Calculated properties

In₄PbBi₃ (No. 99) by r²SCAN+rVV10 → formation enthalpy 0.01 eV per atom